Task: estimate the PBE result for CdTiNSb (P3m1).
Answer: mean electron mass 0.46 m_e